According to PBEsol+SOC, the Ni-Cu-Zn compound Ni$_2$CuZn (space group C2/m, monoclinic) (at the lattice parameters of Ir$_2$CuZn) has a magnetic moment per atom of 0.06 μB/atom.
At the BEEF-vdW level, Gd2BiO2 (space group I4/mmm) (+1% uniaxial strain along [001]) shows a magnetic moment per atom of 2.79 μB/atom.
According to LDA+U, EuSb2O4I (space group P4/mmm, #123) has a magnetic moment per atom of 0.75 μB/atom.
At the DFT (PBEsol) level, cobalt platinum fluoride (CoPtF$_6$) (space group R$\bar{3}$, rhombohedral) shows a magnetic moment per atom of 0.38 μB/atom.